* PbIn2O4 in Pnma: r2SCAN+rVV10 bulk modulus 149 GPa
* scandium tin selenide ScSnSe3 in R-3: r2SCAN+rVV10 formation energy -1.09 eV/atom
* CaIrO3 in Cmcm: r2SCAN, with independent particles film's extinction coefficient k at 365 nm 0.78, film's refractive index n at 365 nm 2.67
* indium gallium aluminum antimonide InGa2AlSb4 in P-42m, (102) surface: r2SCAN+rVV10 surface energy 0.76 J/m2
* AsTe2 in P-3m1: r2SCAN+D4 density 6.62 g/cm³, energy above competing phases 92 meV/atom, states at Fermi level 0.58 per eV per atom
* Fe2KCsSi2O8 in P2_1: r2SCAN+U+rVV10 largest atomic moment 3.81 μB, magnetisation 0.00 T, lead of parallel spins over the best other order -4 meV per magnetic atom
* NbNaKOF5 in Pna2_1: r²SCAN net magnetic moment 0.00 μB/atom
* BiTe5 in Cmcm: r2SCAN, intrinsic part, bands filled at 300 K spin Hall conductivity in r2SCAN 225 ħ/e S/cm, spin Hall conductivity in r2SCAN with the spin along its own flow 211 ħ/e S/cm
* RhPS in Pca21: r2SCAN+rVV10 density 6.11 g/cm³, energy above competing phases -221 meV/atom, cohesive energy 5.04 eV/atom; vs lab value: RhPS (pyrite type): density = 6.14 g/cm³ (298 K, X-ray density)
* SnGeSeS in Pmc21, temperature: 900, bands: hse06, carriers: holes, doping: 19: phonons at Γ and the response to a field (r2SCAN+rVV10) static permittivity, as AMSET was given it 28.7, polar phonon's effective energy 22 meV
* zinc manganese oxide ZnMnO2 in Pmn2_1: r2SCAN, at 0 K, by one route spontaneous polarisation 81.0 μC/cm²
* potassium molybdenum oxide KMo2O4 in P-1: HSE06 calculated least direct gap 1.58 eV, density 5.09 g/cm³, energy above competing phases 24 meV/atom
* zinc tellurite in Pbca, temperature: 300: Boltzmann equation in PET-OMAD, on a structure that the potential relaxed and DFT didn't mean lattice thermal conductivity at 300 K by the Boltzmann equation in a learned potential 1.44 W/(m K), lattice thermal conductivity in its best direction at 300 K by the Boltzmann equation in a learned potential 1.92 W/(m K), lattice thermal conductivity in its worst direction at 300 K by the Boltzmann equation in a learned potential 0.99 W/(m K), ratio of the best direction's lattice thermal conductivity to the worst's at 300 K by the Boltzmann equation in a learned potential 1.95, mean lattice thermal conductivity with one isotope of each element at 300 K by the Boltzmann equation in a learned potential 1.44 W/(m K), mean width of the phonons, as a share of their frequency, at 300 K by the Boltzmann equation in a learned potential 4.66 %
* intermetallic GaAl5 in P6_3/mmc: r²SCAN formation energy 0.03 eV/atom
* (010) intermetallic Ba6Ag2Zn surface in Fmmm: r2SCAN+rVV10 work function 2.86 eV
* Tl2S in P-3m1: vdW-DF-cx formation energy -0.32 eV/atom; vs lab value: Tl2S (anti-CdI2 type): formation enthalpy = -97 kJ/mol
* LiVS2 in P63/mmc: r²SCAN formation energy -1.31 eV/atom
* barium yttrium telluride BaY3Te4 in R-3m: r²SCAN ratio of the second-greatest to the greatest of the three principal plasma energies 1, share of sunlight that a flat surface absorbs 50 %, transmittance of daylight through a film 200 nm thick 8 %, plasmonic quality −ε1/ε2 at 555 nm 0.00, reflectance at 555 nm 8 %, contrast of the reflectance between polarisations at 555 nm 1 points
* LiHf3S6 in P-3m1: r2SCAN+rVV10 density 6.04 g/cm³, energy above competing phases 17 meV/atom, cohesive energy 5.79 eV/atom, states at Fermi level 0.26 per eV per atom
* lithium tin sulfide Li3Sn3S8 in R-3m: r2SCAN+rVV10 shear modulus 18 GPa, Young's modulus 49 GPa
* vanadium nitride V3N in C222_1, (041) surface: r²SCAN surface energy 3.07 J/m2
* Sr5Ca4MgTe10 in R-3m, gap: HSE06: Meep, on r2SCAN with the gap of HSE06 mask's difference in best focus between two pitches 5.8 nm, contrast of the mask's dense lines 96.3 %
* (021) V4KO10F surface in Cm: r²SCAN surface energy 0.29 J/m2
* lanthanum vanadium oxide La3VO7 in Cm, (021) surface: r²SCAN surface energy 0.78 J/m2